Calculations on the 193Ir Mössbauer effect in SrNiIrSi2 (I-4m2, No. 119) with DFT (r2SCAN) yield an Ir quadrupole splitting of -1.33 mm/s, an iridium electric field gradient (Vzz) of -8.65 ×10²¹ V/m² and an electric field gradient asymmetry η at the iridium nucleus of 0.00.